Calculated properties

Calculations on rubidium hexafluorouranate(IV) (Rb₂UF₆) in P6̄2m with PBEsol yield an elastic constant C44 of 15.05 GPa, a largest spin moment on one atom of 1.672 μB, a Poisson's ratio (Hill average) of 0.312, a longitudinal speed of sound in a polycrystal of 3.572 km/s, a transverse speed of sound in a polycrystal of 1.867 km/s and an elastic Debye temperature of 244.0 K.